According to DFT (PBE), the (100) face of KMgAs [P4/nmm, tetragonal] (9.2 Å film) has an average nearest-neighbor distance ⟨d_NN⟩ of 2.882 angstrom, a distance between the top and bottom atomic planes of the slab of 7.078 angstrom and a shortest interatomic distance d_min of 2.588 angstrom. At the DFT (PBEsol) level, a neutral silver-on-strontium antisite in SrAg₄PSb [R3m, rhombohedral] (28-atom cell) shows a D(E) averaged from about 0.4 eV below to about 0.4 eV above E_F of 0.181 states/eV per atom. According to DFT (PBE), the (11-20) surface of CoNiCu [P3m1] (3.8 Å film) has an E_surf of 2.04 J/m^2. At the DFT (PBEsol) level, TiTa₆ [R3̄, rhombohedral] shows a D(E) averaged from about 0.4 eV below to about 0.4 eV above E_F of 1.395 states/eV per atom. According to DFT (PBE), Zn substituting for Ga in CuPt-ordered InGaSb2 [R3m] (1 in 7) has a calculated energy gap between occupied and unoccupied states of 0.000 eV. At the DFT (PBE) level, the (100) face of FeB-type HfSi (6.9 Å film) shows an E_surf of 2.39 J/m^2. According to rev-vdW-DF2, rhombohedral graphite (C) [R-3m] has a unit cell dimension a of 2.465 angstrom, a c lattice constant of 9.892 angstrom, a crystal density of 2.299 g/cm³, an average nearest-neighbor distance ⟨d_NN⟩ of 1.423 angstrom and an average interlayer distance d of 3.297 angstrom. In the lab, it shows a = 2.456, c = 10.044 Å (rhombohedral graphite). In the lab, C (pyrolytic graphite, P63/mmc) shows a density of 2.2 g/cm³ (298 K). According to PET-OMat-S (machine-learned potential), RuNiAl₂ [P4/mmm, tetragonal] has a Hill shear modulus of 96.65 GPa, a Young's modulus (Voigt–Reuss–Hill average) of 243.8 GPa, an elastic stiffness constant C11 of 265.6 GPa, an elastic stiffness constant C12 of 124.4 GPa, an elastic stiffness constant C13 of 114.4 GPa and an elastic stiffness constant C33 of 296.9 GPa. At the BLYP level, a substitutional tin impurity at the antimony site in In₂SbBi [P4mm, tetragonal] (12.5% Sn) shows a D(E) averaged from about 0.4 eV below to about 0.4 eV above E_F of 0.356 states/eV per atom. According to DFT (PBEsol), alpha-Ta₂C (under -1.5% of biaxial strain in the (0001) plane) has a D(E) averaged from about 0.4 eV below to about 0.4 eV above E_F of 0.277 states/eV per atom. At the DFT (PBEsol) level, Ta₂WN₃ [P6̄2m, hexagonal] shows a unit cell dimension a of 5.155 angstrom, a c lattice constant of 2.884 angstrom, a crystal density of 14.71 g/cm³, an average nearest-neighbor distance ⟨d_NN⟩ of 2.049 angstrom and a shortest interatomic distance d_min of 1.998 angstrom. According to r2SCAN+D4, Bi2Te3 [R-3m] has a calculated direct band gap of 0.470 eV. In experiments on Bi2Te3 (R-3m), the smallest direct gap is 0.18 eV. According to DFT (PBEsol), Pb substituting for Sb (site 2 of 2) in a sheet of GeSb2Te4 (25% Pb) (remark: doubtful) has a vacuum work function of 4.91 eV. At the PBE+D4 level, a neutral arsenic-on-indium antisite in InGaAs₂ [P3m1, trigonal] (36-atom cell) (remark: doubtful) shows a total spin moment m_s of the cell of 0.245 Bohr magnetons and a maximum local spin moment of 0.084 Bohr magnetons. According to DFT-LDA, Zr₃Sn₃N₈ [R3̄m, rhombohedral] (remark: doubtful: it includes the strain energy of another functional's geometry) has an E_f of -0.95 eV per atom. At the r2SCAN meta-GGA level, a (111)-oriented film of Ir (about 11 Å thick, with Rh for the outermost Ir) shows a calculated energy gap of 0.00 eV. At the PET-OMAD-S (machine-learned potential) level, TaNbV₄N₆ [Amm2, orthorhombic] shows a volume per atom of 9.1 A^3/atom. At the PBE+D3(BJ) level, a substitutional chlorine impurity at the sulfur site (site 3 of 4) in VW₂NbS₈ [Pmm2, orthorhombic] (1 in 16) shows a D(E) averaged from about 0.4 eV below to about 0.4 eV above E_F of 0.379 states/eV per atom and an electron spin polarization in an energy window around E_F of -6.34 %. At the r2SCAN meta-GGA level, a neutral thorium monovacancy (next to 4 Ge and 3 Si) in Th₂SiGe [Pmc2₁, orthorhombic] (32-atom cell, from the pure elements) shows an energy of formation of 3.47 eV. According to MS2, a neutral selenium monovacancy (site 5 of 5) in Cd₆Se₅Te [P1, triclinic] (24-atom cell, from the pure elements) (remark: doubtful: it includes the strain energy of another functional's geometry) has an energy of formation of 2.91 eV. According to DFT (PBEsol), Nb substituting for Ta in Li5TaO5 [C2/m] (1 in 6) has a unit cell dimension a of 9.683 angstrom, a unit-cell parameter b of 3.997 angstrom, a c lattice constant of 5.785 angstrom, a mean distance between the dopant and its 6 nearest neighbours of 1.985 angstrom and a volumetric strain based on volume per atom of -0.061 %. At the DFT (PBEsol) level, NiAs-type NiTe [P63/mmc] shows a D(E) averaged from about 0.4 eV below to about 0.4 eV above E_F of 0.611 states/eV per atom. At the DFT (PBEsol) level, the (10-10) surface of R8 Ge [R-3] (3.6 Å film, hydrogen-capped) shows an electron affinity of 3.16 eV. According to PET-MAD-S 1.6 (machine-learned potential), TiTaNbC3 [I4mm] has a Hill shear modulus of 172.1 GPa, a Young's modulus (Voigt–Reuss–Hill average) of 418.1 GPa, an elastic stiffness constant C11 of 466.0 GPa, an elastic stiffness constant C12 of 195.3 GPa, an elastic stiffness constant C13 of 75.02 GPa and an elastic stiffness constant C33 of 574.6 GPa.